Zr₂PdNi₃In₂ (P4̄m2) by DFT (PBEsol) → formation energy -0.51 eV per atom
Mg₂HgZnTe₄ (Pmm2) by DFT (PBEsol) → calculated minimum vertical band gap 0.967 eV
InGaB₂N₄ (I4̄2m), (110) in-plane biaxial strain of -0.8% by DFT (PBEsol) → calculated VBM–CBM gap 1.98 eV
GaIn₄As₃P₂ (R3m) by HSE06 hybrid DFT → calculated minimum vertical band gap 0.530 eV, direction-averaged hole mass m_h (harmonic mean) 0.112 m_e
TiIrRhPt (Pmmm), uniaxially strained by -1.5% along [100] by DFT (PBEsol) → density of electronic states g(E) within roughly 0.2 eV on either side of the Fermi level 0.466 states/eV per atom, mean Fermi speed 5.516 10⁵ m/s, elastic strain energy 3.108 meV/atom, stress along the uniaxial loading direction (positive for tension) -4.763 GPa
Ca₃MgTe₄ (Pm3̄m) by DFT (PBEsol) → effective mass of electrons 0.11 m_e
MgLaScCd (F-43m), +2% uniaxial strain along [100], other dimensions held by SevenNet-0 (machine-learned potential) (remark: without LO-TO splitting) → top zone-centre optical mode 153 cm-1
Pd3In (Pm-3m) by mBEEF → volume per atom 15.8 Å3/atom
ZrWSn₂Se₃S₅ (P1) by DFT (PBEsol) → θ_D from the mean sound velocity 218.8 K
Al₃InPAsSb₂ (Amm2), constrained to the Al₃GaPAsSb₂ lattice by r2SCAN meta-GGA → calculated minimum vertical band gap 0.942 eV
BaSrCuO₂Se (I4/mmm), (001) in-plane biaxial strain of +0.5% by MS0 → density of electronic states g(E) within roughly 0.4 eV on either side of the Fermi level 0.287 states/eV per atom
Cu2CdTiS2Se2 (C2) by r2SCAN meta-GGA (remark: without LO-TO splitting) → top zone-centre optical mode 403 cm-1
CsAuCdTe2 (Cmme) by optB88-vdW (remark: doubtful) → effective mass of electrons 0.21 m_e
InPS₃Se (P1), uniaxially strained by +3% along [001] by evGW@r2SCAN → calculated VBM–CBM gap 3.84 eV
CuHg₂TlTe₄ (Cm) by r2SCAN meta-GGA → D_calc 7.331 g/cm³, ⟨d_NN⟩ 2.723 Å, a-axis length 16.86 Å, lattice parameter b 4.540 Å, unit cell dimension c 7.875 Å, lattice parameter β (conventional cell) 117.6 degrees
Sn₂Ge₂SeTe₃ (R3m) by HSE12+SOC → calculated minimum vertical band gap 0.745 eV